Simulation summary

* rorisite (CaClF) (P4/nmm): r²SCAN+rVV10 wavenumber of the softest optical phonon 153 cm⁻¹, Reststrahlen band width (Re ε < 0) within 30–330 cm⁻¹ 12 cm⁻¹
* tetragonal Mg2ScO2N (I4/mmm): DFT-r2SCAN ρ 3.79 g/cm3, E_hull (compound itself excluded from the hull) 61 meV atom⁻¹, cohesive energy 5.63 eV per atom
* Ni4Bi13I6 (P2/m): r²SCAN+rVV10 range of the plasma energy ħω_p over all directions (highest minus lowest) 3.55 eV
* α-SnS (Pnma): r²SCAN+rVV10, averaged at 300 K average effective mass of holes 0.48 m0; vs measured: hole mass 0.95 m_e (orthorhombic, density-of-states)
* tetragonal LiAlTiO4 (P4122): DFT-r2SCAN ρ 3.55 g/cm3, E_hull (compound itself excluded from the hull) 34 meV atom⁻¹, cohesive energy 6.13 eV per atom
* A15 Nb3Sb: phonons alone in r²SCAN, at 300 K electron MFP at 300 K from r²SCAN 5.1 nm
* wurtzite BeS (P63mc): DFT-r2SCAN volume 14 Å³/atom
* Zr2BN (Cmcm): DFT-r2SCAN thermal pressure coefficient at 300 K (r2SCAN) 3.51 MPa/K